We ran optB88-vdW//r2SCAN+rVV10 on (cyclopentadienyl)tris(dimethylamido)hafnium adsorbed on a-SiO2 (4.1 Si-CH3/nm²) (1.45 nm² cell) (remark: not checked against measurements; one patch of a glass that a learned potential made; the slab may have a lower form) and found that its molecular adsorption energy, E(surface + molecule) − E(surface) − E(molecule) is -1.05 eV.